DFT results

Crystal, Case, Functional, Result
"second transition state in the aqueous oxidation of the Si-Si bond of SiH(OH)-Si on an edge of a ten-atom cage cut from silicon and capped with H, as on a (100) face (a cluster model of silicon) by H2O2 with NH3", "3 further explicit waters, etchant at 1 mol/L, its parts already together, multistep oxidation; at this point: Si-O forms, Si-Si breaks, O-O breaks and H transfer", ωB97M-V/SMD//B3LYP-D4, Si–Si(leaving group) Wiberg bond index 0.67; charge of the central Si in Knizia's intrinsic atomic orbital scheme 0.92 e; partial charge on the leaving silicon from intrinsic atomic orbital analysis -0.05 e
"first transition state in the aqueous cleavage of the Si-Si bond of SiH(OH)-Si on an edge of a ten-atom cage cut from silicon and capped with H, as on a (100) face (a cluster model of silicon) by acid hydrolysis with H3O⁺", "3 further explicit waters, etchant at 1 mol/L, direct path with no adduct; at this point: Si-O forms, Si-Si breaks and H transfer", ωB97M-V/SMD//B3LYP-D4, Si–Si(leaving group) Wiberg bond index 0.12; charge of the central Si in Knizia's intrinsic atomic orbital scheme 1.19 e; partial charge on the leaving silicon from intrinsic atomic orbital analysis -0.41 e; Wiberg bond order (WBO) of the forming silicon–oxygen bond 0.69
fourth transition state in the aqueous cleavage of the Si-Si bond of SiH(NH2)2-SiH3 (a cluster model of silicon-rich nitride) by HF, "3 further explicit waters, etchant at 1 mol/L, associative path; at this point: Si-Si breaks", ωB97M-V/SMD//B3LYP-D4, Si–Si(leaving group) Wiberg bond index 0.20; charge of the central Si in Knizia's intrinsic atomic orbital scheme 1.58 e; partial charge on the leaving silicon from intrinsic atomic orbital analysis -0.28 e
first intermediate of the wet-etch step in which aqueous HF2⁻ breaks the Si-Si bond of Si(SiH3)F2-SiH3 (cluster model of silicon), "4 further explicit waters, etchant at 1 mol/L, associative path; at this point: adduct", ωB97M-V/SMD//B3LYP-D4, Si–Si(leaving group) Wiberg bond index 0.92; charge of the central Si in Knizia's intrinsic atomic orbital scheme 1.22 e; partial charge on the leaving silicon from intrinsic atomic orbital analysis 0.30 e
"first intermediate in the aqueous oxidation of the Si-Si bond of Si(OH)2-Si on an edge of a ten-atom cage cut from silicon and capped with H, as on a (100) face (a cluster model of silicon) by H2O2 with HCl", "3 further explicit waters, etchant at 1 mol/L, its parts already together, multistep oxidation; at this point: adduct", ωB97M-V/SMD//B3LYP-D4, Si–Si(leaving group) Wiberg bond index 0.89; charge of the central Si in Knizia's intrinsic atomic orbital scheme 1.08 e; partial charge on the leaving silicon from intrinsic atomic orbital analysis -0.01 e
intermediate along the aqueous H2O2 oxidation pathway of the Si–Si bond in the silicon model cluster SiH(SiH3)2-SiH3, "4 further explicit waters, etchant at 1 mol/L, multistep oxidation; at this point: with the bond whole", ωB97M-V/SMD//B3LYP-D4, Si–Si(leaving group) Wiberg bond index 0.96; charge of the central Si in Knizia's intrinsic atomic orbital scheme -0.01 e; partial charge on the leaving silicon from intrinsic atomic orbital analysis 0.51 e
third transition state in the aqueous oxidation of the Si-Si bond of Si(OH)3-SiH2BH3⁻ (a cluster model of boron-doped silicon) by peracetic acid, "3 further explicit waters, etchant at 1 mol/L, multistep oxidation; at this point: Si-O forms, Si-Si breaks, O-O breaks and 2 H transfers", ωB97M-V/SMD//B3LYP-D4, Si–Si(leaving group) Wiberg bond index 0.76; charge of the central Si in Knizia's intrinsic atomic orbital scheme 1.49 e; partial charge on the leaving silicon from intrinsic atomic orbital analysis 0.31 e
intermediate in the aqueous oxidation of the Si-Si bond of Si(SiH3)(SnH3)(OH)-SiH3 (a cluster model of SiGeSn) by H2O2, "3 further explicit waters, etchant at 1 mol/L, multistep oxidation; at this point: adduct", ωB97M-V/SMD//B3LYP-D4, Si–Si(leaving group) Wiberg bond index 0.95; charge of the central Si in Knizia's intrinsic atomic orbital scheme 0.87 e; partial charge on the leaving silicon from intrinsic atomic orbital analysis 0.35 e